| compound | space group | functional | principal EFG component V$_{zz}$ at the P site [×10²¹ V/m²] | quadrupole asymmetry parameter for phosphorus | principal EFG component V$_{zz}$ at the Cl site [×10²¹ V/m²] | quadrupole asymmetry parameter for chlorine | modulus of the chlorine nuclear quadrupole coupling e²Qq/h [MHz] | highest-frequency Cl NQR line [MHz] |
|---|---|---|---|---|---|---|---|---|
| Hg$_{3}$PCl$_{3}$ | P$\bar{3}$m1, #164 | r²SCAN+rVV10 | 3.17 | 0.00 | -8.60 | 0.88 | 17.0 | 9.53 |